Within r2SCAN, an O atom (bonded to 2 Ga and 1 Zn; 3.65 Å from the defect) at interstitial H (charge -1; as a hydroxyl; nearest metals Zn at 2.3 Å, Ga at 2.4 Å, Ga at 2.5 Å, Ga at 2.7 Å and Ga at 2.8 Å) in amorphous gallium zinc oxide with an atomic Ga:Zn ratio of 2:1 (remark: not checked against measurements; a learned potential made the glass; metals trap two of the electrons; includes a lasting rearrangement of the glass; without the cell's charged background, about 0.2 eV higher per unit of positive charge; with the core hole its sign may differ) is found to have an O 1s XPS binding energy shift (initial-state approximation) referenced to the mean of all O sites in the defect-free film of 0.15 eV and an O 1s BE shift (initial state only, same atom, defective minus pristine) of 0.17 eV.
An O atom (bonded to 1 Ga and 3 Zn; 2.93 Å from the defect) at an O vacancy holding one H (charge +1; as H on metal; the missing O was bonded to 1 Ga and 3 Zn; nearest metals Ga at 1.9 Å, Zn at 2.1 Å, Zn at 2.7 Å, Ga at 2.8 Å and Zn at 3.1 Å) in amorphous gallium zinc oxide with an atomic Ga:Zn ratio of 1:1 was studied in r2SCAN (remark: not checked against measurements; a learned potential made the glass; without the cell's charged background, about 0.2 eV higher per unit of positive charge; with the core hole its sign may differ), where its O 1s XPS binding energy shift (initial-state approximation) referenced to the mean of all O sites in the defect-free film equals 0.79 eV and its O 1s BE shift (initial state only, same atom, defective minus pristine) equals -0.13 eV.
Within r2SCAN, an O atom (bonded to 1 In, 1 Ga and 1 Zn; 2.83 Å from the defect) at an O vacancy (charge 0; the missing O was bonded to 1 In and 2 Ga; nearest metals Ga at 1.8 Å, In at 1.8 Å, Ga at 2.6 Å, Ga at 3.3 Å and Ga at 3.3 Å) in amorphous In-Ga-Zn-O (In:Ga:Zn = 1:4:1) (remark: not checked against measurements; a learned potential made the glass; with the core hole its sign may differ) is found to have an O 1s XPS binding energy shift (initial-state approximation) referenced to the mean of all O sites in the defect-free film of -0.49 eV and an O 1s BE shift (initial state only, same atom, defective minus pristine) of 0.04 eV.
Within r2SCAN, an O atom (bonded to 2 Ga and 1 Zn; 2.93 Å from the defect) (the lower in shift of 2 such) at an O vacancy with one H 2.4 Å away (charge -1; as H on metal; the missing O was bonded to 3 Ga; the metals nearest to the vacant site are Ga at 1.5 Å, Ga at 1.7 Å, Ga at 2.1 Å, Ga at 3.1 Å and Zn at 3.4 Å) in amorphous Ga-Zn oxide (Ga:Zn = 5:1) (remark: not checked against measurements; a learned potential made the glass; metals trap two of the electrons; without the cell's charged background, about 0.2 eV higher per unit of positive charge; with the core hole its sign may differ) is found to have an O 1s XPS binding energy shift (initial-state approximation) referenced to the mean of all O sites in the defect-free film of -0.19 eV and an O 1s BE shift (initial state only, same atom, defective minus pristine) of -0.24 eV.
Within r2SCAN, an O atom (bonded to 3 In and 1 Ga; 3.24 Å from the defect) at an O vacancy holding one H (charge +1; as H on metal; the missing O was bonded to 3 In and 1 Zn; nearest metals In at 2.0 Å, Zn at 2.0 Å, In at 2.3 Å, In at 2.4 Å and Ga at 3.2 Å) in amorphous In-Ga-Zn oxide (In:Ga:Zn = 2:1:1) (remark: not checked against measurements; a learned potential made the glass; without the cell's charged background, about 0.2 eV higher per unit of positive charge; with the core hole its sign may differ) is found to have an O 1s XPS binding energy shift (initial-state approximation) referenced to the mean of all O sites in the defect-free film of 0.00 eV and an O 1s BE shift (initial state only, same atom, defective minus pristine) of 0.10 eV.
An O atom (bonded to 2 In and 2 Zn; 2.81 Å from the defect) at an O vacancy with one H 3.4 Å away (charge -1; as H on metal; the missing O was bonded to 3 In and 1 Ga; the metals nearest to the vacant site are Ga at 1.5 Å, Zn at 1.9 Å, Ga at 2.2 Å, Zn at 3.2 Å and Ga at 3.3 Å) in amorphous InGaZnO₄ was studied in r2SCAN (remark: not checked against measurements; a learned potential made the glass; metals trap two of the electrons, and in HSE06 such forms are almost never as stable as charge +1; without the cell's charged background, about 0.2 eV higher per unit of positive charge; with the core hole its sign may differ), where its O 1s XPS binding energy shift (initial-state approximation) referenced to the mean of all O sites in the defect-free film equals -0.62 eV and its O 1s BE shift (initial state only, same atom, defective minus pristine) equals -0.06 eV.
An O atom (of a hydroxyl; neighbours In at 2.23 Å (which has 6 O), In at 2.30 Å (6 O), In at 2.48 Å (6 O); H at 0.974 Å; 0.97 Å from the defect) at interstitial H (charge +1; as a hydroxyl; nearest metals In at 2.6 Å, Zn at 2.7 Å, In at 2.8 Å, In at 2.8 Å and Ga at 2.9 Å) in amorphous In-Ga-Zn-O (In:Ga:Zn = 5:1:6) was studied in r2SCAN (remark: not checked against measurements; a learned potential made the glass; without the cell's charged background, about 0.2 eV higher per unit of positive charge; with the core hole its sign may differ), where its O 1s XPS binding energy shift (initial-state approximation) referenced to the mean of all O sites in the defect-free film equals 0.71 eV and its O 1s BE shift (initial state only, same atom, defective minus pristine) equals 0.94 eV.
An O atom (bonded to 1 Ga and 2 Zn; 3.78 Å from the defect) at interstitial H (charge -1; as a hydroxyl; nearest metals Zn at 2.5 Å, Ga at 2.5 Å, Zn at 2.6 Å, Zn at 2.7 Å and Zn at 3.0 Å) in amorphous gallium zinc oxide with an atomic Ga:Zn ratio of 1:2 was studied in r2SCAN (remark: not checked against measurements; a learned potential made the glass; metals trap two of the electrons, and in HSE06 such forms are almost never as stable as charge +1; includes a lasting rearrangement of the glass; without the cell's charged background, about 0.2 eV higher per unit of positive charge; with the core hole its sign may differ), where its O 1s XPS binding energy shift (initial-state approximation) referenced to the mean of all O sites in the defect-free film equals -0.14 eV and its O 1s BE shift (initial state only, same atom, defective minus pristine) equals 0.12 eV.
Within r2SCAN, an O atom (bonded to 4 Zn; 3.06 Å from the defect) at an O vacancy holding one H (charge -1; as H on metal; the missing O was bonded to 1 In, 1 Ga and 2 Zn; nearest metals Zn at 1.5 Å, Ga at 1.7 Å, Zn at 2.0 Å, In at 2.6 Å and Ga at 3.5 Å) in amorphous In-Ga-Zn-O (In:Ga:Zn = 1:3:6) (remark: not checked against measurements; a learned potential made the glass; metals trap two of the electrons, and in HSE06 such forms are almost never as stable as charge +1; without the cell's charged background, about 0.2 eV higher per unit of positive charge; with the core hole its sign may differ) is found to have an O 1s XPS binding energy shift (initial-state approximation) referenced to the mean of all O sites in the defect-free film of 0.31 eV and an O 1s BE shift (initial state only, same atom, defective minus pristine) of 0.14 eV.
Within r2SCAN, an O atom (bonded to 1 In and 2 Ga; 2.85 Å from the defect) at interstitial H (charge -1; as a hydroxyl; nearest metals Ga at 2.4 Å, Ga at 2.8 Å, Zn at 2.8 Å, In at 2.9 Å and In at 3.1 Å) in amorphous In-Ga-Zn-O (In:Ga:Zn = 2:3:1) (remark: not checked against measurements; a learned potential made the glass; it may ionize in a larger cell; metals trap two of the electrons, and in HSE06 such forms are almost never as stable as charge +1; includes a lasting rearrangement of the glass; without the cell's charged background, about 0.2 eV higher per unit of positive charge; with the core hole its sign may differ) is found to have an O 1s XPS binding energy shift (initial-state approximation) referenced to the mean of all O sites in the defect-free film of 0.37 eV and an O 1s BE shift (initial state only, same atom, defective minus pristine) of 0.20 eV.
Within r2SCAN, an O atom (neighbours Ga at 1.93 Å (which has 4 O), Ga at 1.99 Å (4 O), In at 2.19 Å (5 O), In at 2.36 Å (6 O); 2.33 Å from the defect) at an O vacancy holding one H (charge +1; as H on metal; the missing O was bonded to 1 In and 2 Ga; nearest metals Ga at 1.9 Å, Ga at 2.1 Å, In at 2.2 Å, Ga at 3.6 Å and Ga at 3.6 Å) in amorphous indium gallium oxide with an atomic In:Ga ratio of 1:5 (remark: not checked against measurements; a learned potential made the glass; without the cell's charged background, about 0.2 eV higher per unit of positive charge; with the core hole its sign may differ) is found to have an O 1s XPS binding energy shift (initial-state approximation) referenced to the mean of all O sites in the defect-free film of 1.28 eV and an O 1s BE shift (initial state only, same atom, defective minus pristine) of 1.38 eV.
Within r2SCAN, an O atom (bonded to 3 In and 1 Zn; to 2 In and 1 Zn without the defect; 3.32 Å from the defect) at interstitial H (charge -1; as H on metal; nearest metals In at 1.8 Å, In at 1.9 Å, Zn at 2.6 Å, In at 3.2 Å and Zn at 3.5 Å) in amorphous indium zinc oxide with an atomic In:Zn ratio of 2:1 (remark: not checked against measurements; a learned potential made the glass; usually not the lowest form at this charge; without the cell's charged background, about 0.2 eV higher per unit of positive charge; with the core hole its sign may differ) is found to have an O 1s XPS binding energy shift (initial-state approximation) referenced to the mean of all O sites in the defect-free film of -0.10 eV and an O 1s BE shift (initial state only, same atom, defective minus pristine) of 0.24 eV.
Within r2SCAN, an O atom (of a hydroxyl; neighbours Ga at 1.87 Å (which has 4 O), Ga at 2.22 Å (5 O); H at 0.969 Å; 0.97 Å from the defect) at interstitial H (charge +1; as a hydroxyl; nearest metals Ga at 2.4 Å, Ga at 2.7 Å, Ga at 3.1 Å, Ga at 3.3 Å and Ga at 3.3 Å) in amorphous Ga₂O₃ (remark: not checked against measurements; a learned potential made the glass; without the cell's charged background, about 0.2 eV higher per unit of positive charge; with the core hole its sign may differ) is found to have an O 1s XPS binding energy shift (initial-state approximation) referenced to the mean of all O sites in the defect-free film of 0.89 eV and an O 1s BE shift (initial state only, same atom, defective minus pristine) of 1.03 eV.
Within r2SCAN, an O atom (bonded to 1 In and 2 Zn; 2.23 Å from the defect) at interstitial H (charge -1; as a hydroxyl; nearest metals Ga at 2.4 Å, Ga at 2.7 Å, Ga at 2.7 Å, Zn at 2.7 Å and Zn at 2.7 Å) in amorphous In-Ga-Zn-O (In:Ga:Zn = 1:3:2) (remark: not checked against measurements; a learned potential made the glass; metals trap two of the electrons, and in HSE06 such forms are almost never as stable as charge +1; includes a lasting rearrangement of the glass; without the cell's charged background, about 0.2 eV higher per unit of positive charge; with the core hole its sign may differ) is found to have an O 1s XPS binding energy shift (initial-state approximation) referenced to the mean of all O sites in the defect-free film of -0.05 eV and an O 1s BE shift (initial state only, same atom, defective minus pristine) of 0.20 eV.
An O atom (bonded to 1 In and 2 Zn; to 2 In and 1 Zn without the defect; 3.25 Å from the defect) at an O vacancy with one H 3.2 Å away (charge -1; as H on metal; the missing O was bonded to 1 In, 1 Ga and 2 Zn; the metals nearest to the vacant site are Ga at 1.5 Å, In at 1.9 Å, Zn at 2.2 Å, In at 3.0 Å and In at 3.6 Å) in amorphous In-Ga-Zn-O (In:Ga:Zn = 2:1:2) was studied in r2SCAN (remark: not checked against measurements; a learned potential made the glass; metals trap two of the electrons, and in HSE06 such forms are almost never as stable as charge +1; without the cell's charged background, about 0.2 eV higher per unit of positive charge; with the core hole its sign may differ), where its O 1s XPS binding energy shift (initial-state approximation) referenced to the mean of all O sites in the defect-free film equals -0.27 eV and its O 1s BE shift (initial state only, same atom, defective minus pristine) equals -0.27 eV.
An O atom (bonded to 1 Ga and 3 Zn; 2.95 Å from the defect) at an O vacancy holding one H (charge +1; as H on metal; the missing O was bonded to 1 Ga and 3 Zn; nearest metals Zn at 1.7 Å, Zn at 2.1 Å, Zn at 2.2 Å, Ga at 3.0 Å and Zn at 3.4 Å) in amorphous Ga-Zn oxide (Ga:Zn = 1:5) was studied in r2SCAN (remark: not checked against measurements; a learned potential made the glass; without the cell's charged background, about 0.2 eV higher per unit of positive charge; with the core hole its sign may differ), where its O 1s XPS binding energy shift (initial-state approximation) referenced to the mean of all O sites in the defect-free film equals 0.14 eV and its O 1s BE shift (initial state only, same atom, defective minus pristine) equals -0.05 eV.
An O atom (bonded to 4 In; to 3 In without the defect; 3.32 Å from the defect) at an O vacancy holding one H (charge +1; as H on metal; the missing O was bonded to 2 In and 1 Ga; nearest metals Ga at 2.0 Å, In at 2.3 Å, In at 2.7 Å, Zn at 3.7 Å and Ga at 3.8 Å) in amorphous In-Ga-Zn oxide (In:Ga:Zn = 10:1:1) was studied in r2SCAN (remark: not checked against measurements; a learned potential made the glass; without the cell's charged background, about 0.2 eV higher per unit of positive charge; with the core hole its sign may differ), where its O 1s XPS binding energy shift (initial-state approximation) referenced to the mean of all O sites in the defect-free film equals -0.35 eV and its O 1s BE shift (initial state only, same atom, defective minus pristine) equals -0.03 eV.
Within r2SCAN, an O atom (bonded to 2 In, 1 Ga and 1 Zn; 3.57 Å from the defect) at an O vacancy holding one H (charge +1; as H on metal; the missing O was bonded to 2 In, 1 Ga and 1 Zn; nearest metals Ga at 1.8 Å, Zn at 2.1 Å, In at 2.2 Å, In at 2.5 Å and In at 3.4 Å) in amorphous In-Ga-Zn-O (In:Ga:Zn = 3:2:1) (remark: not checked against measurements; a learned potential made the glass; without the cell's charged background, about 0.2 eV higher per unit of positive charge; with the core hole its sign may differ) is found to have an O 1s XPS binding energy shift (initial-state approximation) referenced to the mean of all O sites in the defect-free film of 0.06 eV and an O 1s BE shift (initial state only, same atom, defective minus pristine) of 0.14 eV.
Within r2SCAN, an O atom (bonded to 2 In and 2 Ga; 2.51 Å from the defect) at interstitial H (charge -1; as H on metal; nearest metals In at 1.9 Å, In at 2.0 Å, In at 2.3 Å, Ga at 3.2 Å and In at 3.3 Å) in amorphous indium gallium oxide with an atomic In:Ga ratio of 2:1 (remark: not checked against measurements; a learned potential made the glass; usually not the lowest form at this charge; without the cell's charged background, about 0.2 eV higher per unit of positive charge; with the core hole its sign may differ) is found to have an O 1s XPS binding energy shift (initial-state approximation) referenced to the mean of all O sites in the defect-free film of 0.46 eV and an O 1s BE shift (initial state only, same atom, defective minus pristine) of -0.32 eV.
An O atom (bonded to 1 In, 1 Ga and 2 Zn; to 2 In and 2 Zn without the defect; 2.83 Å from the defect) at interstitial H (charge -1; as a hydroxyl; nearest metals In at 2.5 Å, In at 2.6 Å, Zn at 2.6 Å, Zn at 2.7 Å and Zn at 2.7 Å) in amorphous In-Ga-Zn-O (In:Ga:Zn = 3:1:2) was studied in r2SCAN (remark: not checked against measurements; a learned potential made the glass; metals trap two of the electrons, and in HSE06 such forms are almost never as stable as charge +1; includes a lasting rearrangement of the glass; without the cell's charged background, about 0.2 eV higher per unit of positive charge; with the core hole its sign may differ), where its O 1s XPS binding energy shift (initial-state approximation) referenced to the mean of all O sites in the defect-free film equals 0.01 eV and its O 1s BE shift (initial state only, same atom, defective minus pristine) equals -0.38 eV.
An O atom (bonded to 2 In and 2 Zn; 2.94 Å from the defect) at an O vacancy (charge +2; the missing O was bonded to 3 In and 2 Zn; nearest metals In at 2.3 Å, Zn at 2.5 Å, In at 2.5 Å, Zn at 2.5 Å and In at 2.6 Å) in amorphous In-Ga-Zn-O (In:Ga:Zn = 4:1:1) was studied in r2SCAN (remark: not checked against measurements; a learned potential made the glass; includes a lasting rearrangement of the glass; without the cell's charged background, about 0.2 eV higher per unit of positive charge; with the core hole its sign may differ), where its O 1s XPS binding energy shift (initial-state approximation) referenced to the mean of all O sites in the defect-free film equals 0.61 eV and its O 1s BE shift (initial state only, same atom, defective minus pristine) equals 0.35 eV.
Within r2SCAN, an O atom (neighbours Ga at 1.86 Å (which has 4 O), Zn at 1.89 Å (4 O), Zn at 2.02 Å (4 O); 3.76 Å from the defect) at an O vacancy holding one H (charge -1; as H on metal; the missing O was bonded to 2 In and 1 Ga; nearest metals Ga at 2.0 Å, In at 2.4 Å, In at 2.4 Å, Zn at 3.1 Å and Ga at 3.1 Å) in amorphous In-Ga-Zn oxide (In:Ga:Zn = 2:1:3) (remark: not checked against measurements; a learned potential made the glass; it may ionize in a larger cell; metals trap two of the electrons, and in HSE06 such forms are almost never as stable as charge +1; includes a lasting rearrangement of the glass; without the cell's charged background, about 0.2 eV higher per unit of positive charge; with the core hole its sign may differ) is found to have an O 1s XPS binding energy shift (initial-state approximation) referenced to the mean of all O sites in the defect-free film of -0.12 eV and an O 1s BE shift (initial state only, same atom, defective minus pristine) of -0.66 eV.
An O atom (bonded to 2 In and 2 Zn; 3.31 Å from the defect) at interstitial H (charge -1; as a hydroxyl; nearest metals Zn at 2.4 Å, Zn at 2.5 Å, Zn at 2.7 Å, Zn at 2.8 Å and In at 2.8 Å) in amorphous In-Zn oxide (In:Zn = 1:5) was studied in r2SCAN (remark: not checked against measurements; a learned potential made the glass; it may ionize in a larger cell; metals trap two of the electrons, and in HSE06 such forms are almost never as stable as charge +1; includes a lasting rearrangement of the glass; without the cell's charged background, about 0.2 eV higher per unit of positive charge; with the core hole its sign may differ), where its O 1s XPS binding energy shift (initial-state approximation) referenced to the mean of all O sites in the defect-free film equals 0.09 eV and its O 1s BE shift (initial state only, same atom, defective minus pristine) equals -0.13 eV.
Within r2SCAN, an O atom (bonded to 2 In and 2 Zn; 3.18 Å from the defect) at interstitial H (charge -1; as H on metal; nearest metals In at 1.9 Å, In at 2.0 Å, In at 2.9 Å, In at 3.1 Å and In at 3.3 Å) in amorphous indium zinc oxide with an atomic In:Zn ratio of 5:1 (remark: not checked against measurements; a learned potential made the glass; usually not the lowest form at this charge; includes a lasting rearrangement of the glass; without the cell's charged background, about 0.2 eV higher per unit of positive charge; with the core hole its sign may differ) is found to have an O 1s XPS binding energy shift (initial-state approximation) referenced to the mean of all O sites in the defect-free film of -0.15 eV and an O 1s BE shift (initial state only, same atom, defective minus pristine) of 0.17 eV.